Calculated properties

crystal  symmetry  system  functional  remark  result
Cr$_3$V$_2$ZrNb$_6$  Cmmm, orthorhombic  -  DFT-PBEsol  -  DOS near E$_F$ (about ±0.4 eV) 1.336 states/eV per atom; shear modulus (VRH average) 15.28 GPa; modulus of elasticity (Hill average) 44.59 GPa; highest Γ-point phonon frequency of the simulation cell 263.4 1/cm; mixing enthalpy with respect to P4/mmm Nb$_2$VCr and P4/mmm Nb$_2$ZrCr 38.69 meV atom⁻¹; ν$_{VRH}$ 0.459
Ca$_8$PN$_4$  F$\bar{4}$3m, cubic  -  DFT-PBEsol  -  formation energy -0.8 eV atom⁻¹
In$_2$PdCa  -  (001) surface slab, about 8 Å thick, with Cd for the outermost In  DFT-HSE06  -  workfunction 3.8 eV
SnRuSe  -  (010) surface slab, about 9 Å thick (on the ordered crystal's own axes)  DFT-r2SCAN  -  DOS near E$_F$ (about ±0.2 eV) 0.590 states/eV per atom
Cr2AgS4  C2/m  -  PET-OMat-S (machine-learned potential)  -  average volume per atom 18 Å3/atom
Cu$_3$Ag$_2$Co  P$\bar{3}$m1, trigonal  -  EAM (force field)  without LO-TO splitting  maximum zone-center phonon frequency (no LO-TO splitting) 266 1/cm
Pd$_3$Pt$_4$Ir  I4/mmm, tetragonal  -  DFT-HSE06  doubtful: it includes the strain energy of another functional's geometry  formation energy 0.0 eV atom⁻¹
(001)-oriented CuAg$_4$ surface  C2/c, monoclinic  9.2 Å film  PET-MAD-S 1.6 (machine-learned potential)  -  E$_{surf}$ 1.0 J/m2
(11$\bar{2}$0)-oriented Al$_3$CuY$_2$ surface  P3m1, trigonal  8.9 Å film  BEEF-vdW  doubtful: it includes the strain energy of another functional's geometry  E$_{surf}$ 1.4 J/m2
orthorhombic Ba2SiO4  Pnma  V substituting for Si, 1 in 4  DFT-HSE06  -  calculated maximum gap around the Fermi energy 2.725 eV; calculated energy separation between the highest filled and lowest empty states 2.645 eV; net spin magnetisation per cell 1 μB; maximum site-projected spin moment 0.746 μB
Ir$_5$Y$_2$P$_2$  P4/mmm, tetragonal  neutral interstitial phosphorus, 36-atom cell, from the pure elements  DFT-HSE06  doubtful: it includes the strain energy of another functional's geometry  ΔE$_f$ 3.2 eV
rhombohedral GaLaO$_3$  -  neutral vacancy on the lanthanum sublattice, 30-atom cell  DFT-r2SCAN  -  net spin magnetisation per cell 3 μB; maximum site-projected spin moment 0.609 μB
tetragonal WBaO$_4$  -  iron-on-tungsten substitution, 1 in 4  vdW-DF2  -  net spin magnetisation per cell 2.001 μB; maximum site-projected spin moment 1.208 μB
delta-GaSe  P6$_3$mc, hexagonal  isolated sheet, 1 layer  rev-vdW-DF2  -  formation energy -0.5 eV atom⁻¹
VLiO$_2$  I4$_1$/amd, tetragonal  neutral interstitial oxygen, 32-atom cell  DFT-r2SCAN  -  maximum host-atom displacement 0.494 angstrom
TiNiSi-type SnPdLa  -  barium-on-lanthanum substitution, 1 in 8  r2SCAN+SOC  doubtful: it includes the strain energy of another functional's geometry  ΔE$_{sub}$ 1.0 eV